We ran HSE06 ΔSCF on r2SCAN+rVV10 geometries on a surface Cu atom (bonded to O, and to Cl of the adsorbate; 0.7 Å below the adsorbate-free surface's top heavy atom; Cu-O 1.85 Å, Cu-adsorbate Cl 2.10 Å) beside reacted SiCl4 (split into Cl3Si (on Cu and O) and Cl (on Cu)) on bare Cu2O(111) (coverage 0.81 per nm²) (remark: its lab check passed, but had no case like this; another termination may be more stable; the surface is metastable, as it has a lower form; includes a rearrangement of the slab; other products may be lower; less sure for a transition metal in a compound) and found that its core-level Cu 2p3/2 binding-energy shift (relative to the substrate's own line) is 0.33 eV.